Computed values

PET-MAD, in a cluster expansion on structures that the potential relaxed and DFT didn't run on ZrTa3C4 (Cmmm), pair: Ta Zr finished: share of antisites at 1000 K by a learned potential's cluster expansion = 75 %, ordering energy by a learned potential's cluster expansion = -1 meV per atom